Crystal; Symmetry; Case; Functional; Remark; Result
Ta3Nb2TiC6; P1; neutral Ti-on-Nb antisite (site 1 of 2), 24-atom cell, from the pure elements; HSE06; doubtful: it includes the strain energy of another functional's geometry; E_f -0.78 eV
Ge₆SiC (010); #8; 5.6 Å thick film; HSE06; -; N(E) within ~0.2 eV of E_F 0.182 states/eV per atom
Hf₂Si (101̄0); #189; 12.5 Å thick film; HSEsol; -; N(E) within ~0.2 eV of E_F 0.480 states/eV per atom
Ag₂HgGeSSe₃; #8; Sn-on-Ge substitution (Sn_Ge), substitution level 1/4; r2SCAN; -; substitution energy E_sub -0.25 eV
CdZn₂S₂Se; #160; -; HSE06; -; cell volume per atom 22.7 A^3/atom
Zr3IrRhAuZn3; P3; Li substituting for Zn, 1 in 9; PBEsol; -; substitution energy E_sub 0.53 eV
CoAgCu; #12; neutral vacant Co site (Va_Co), 36-atom cell, chemical potentials of the pure elements; HSE06; doubtful: it includes the strain energy of another functional's geometry; E_f 0.16 eV
BaLa₂RuO₆; #148; -; PBEsol0; -; "computed width of the largest electronic gap close to E_F 2.767 eV; computed energy of the lowest unoccupied state relative to the highest occupied state 2.767 eV; maximum local spin moment 1.401 μ_B"
Au₃GaAl₂; #11; neutral antisite Al on the Ga sublattice (Al_Ga), periodic cell with 24 atoms; SCAN+rVV10; -; N(E) within ~0.4 eV of E_F 0.258 states/eV per atom
Zr₂PtS₆; #12; -; r2SCAN+D3(BJ); -; "a 6.171 Å; b lattice parameter 10.69 Å; c-axis length 5.962 Å; ρ_calc 4.813 g cm⁻³; mean nearest-neighbour (NN) spacing 2.457 Å; average distance from Pt to its 6 nearest neighbors 2.429 Å"
RbNaMg2Bi2; P4mm; -; DD-r2SCANH; -; "computed width of the largest electronic gap close to E_F 1.019 eV; computed energy of the lowest unoccupied state relative to the highest occupied state 1.019 eV"
UMn4P2; P42/mnm; (001) surface, 3.6 Å film; LDA; -; "N(E) within ~0.2 eV of E_F 1.439 states/eV per atom; spin polarization P close to the Fermi level 14.04 %; maximum local spin moment 0.333 μ_B"
AuGa; -; (101̄0) thin film, roughly 10 angstroms thick; PBEsol; -; N(E) within ~0.2 eV of E_F 0.430 states/eV per atom
Ba₂Mg₅Ag₅; #47; -; PBEsol; -; formation enthalpy -0.21 eV/atom
AuCu2Zn; Pmmm; Ag substituting for Cu, 1 in 16; r2SCAN; -; N(E) within ~0.4 eV of E_F 0.273 states/eV per atom
PtCu₅Ni; #1; -; PET-OMat-S (machine-learned potential); -; formation enthalpy -0.06 eV/atom
TiIrSi; #157; -; PBEsol; -; N(E) within ~0.4 eV of E_F 0.660 states/eV per atom
La6RuPt2Pd; R3; -; TM; -; N(E) within ~0.4 eV of E_F 0.845 states/eV per atom
Y₁₀Ga₃As₃; #189; neutral vacant As site (Va_As), periodic cell with 32 atoms; PBEsol; -; N(E) within ~0.4 eV of E_F 0.851 states/eV per atom
Mo₂CrMn₃; #166; vanadium-on-Cr substitution, substitution level 1/4; HSE06; -; N(E) within ~0.4 eV of E_F 0.786 states/eV per atom
NiTe; R3m; Se substituting for Te, 1 in 15; HSE06; -; N(E) within ~0.4 eV of E_F 0.348 states/eV per atom
NbSiSb; #129; -; PBEsol+DMFT; -; "largest lasting magnetic moment of any d shell in the paramagnetic regime 0.000 μ_B; largest instantaneous d-electron local moment 1.714 μ_B; effective mass enhancement 1.066"
SiGe3C6; Cm; -; GFN1-xTB (tight binding); -; cell volume per atom 10.8 A^3/atom
CaNiCN (100); #129; 8.6 Å thick film; r2SCAN+rVV10; -; computed energy gap 0.00 eV
Ca₄AuZn (101); #123; 10.5 Å thick film; r2SCAN+D3(BJ)-ATM; -; N(E) within ~0.2 eV of E_F 0.914 states/eV per atom
orthorhombic LuMnO₃; -; Pb-on-Mn substitution (Pb_Mn), 25% Pb-doped; PBEsol; -; "total magnetic moment per cell 11 μ_B; maximum local spin moment 3.164 μ_B"
PdTeO3; P21/m; S substituting for O (3-fold site), 1 in 18; r2SCAN+rVV10; -; "computed width of the largest electronic gap close to E_F 0.955 eV; computed energy of the lowest unoccupied state relative to the highest occupied state 0.955 eV"
Cu₂CdGeSSe₃ (010); #8; 12.0 Å thick film; HSEsol; -; computed minimum direct band gap 1.584 eV
MnBi₂GeS₆; #146; Sb-on-Bi substitution (Sb_Bi) (site 1 of 2), substitution level 1/6; r2SCAN+rVV10; "not the ground state; doubtful: it includes the strain energy of another functional's geometry"; substitution energy E_sub -0.44 eV
Hf₂Pd₂Au; -; (001) thin film, ca. 10 Å thick, in the ordered crystal's own setting; HISS; -; N(E) within ~0.2 eV of E_F 0.410 states/eV per atom
MgAg₂In; #225; -; r2SCAN; -; "N(E) within ~0.2 eV of E_F 0.198 states/eV per atom; mean Fermi velocity ⟨v_F⟩ 14.64 10⁵ m/s"
Hf₃Ta₄NbC₈; #10; Sc-on-Ta substitution (Sc_Ta) (site 1 of 3), substitution level 1/8; r2SCAN; -; N(E) within ~0.4 eV of E_F 0.240 states/eV per atom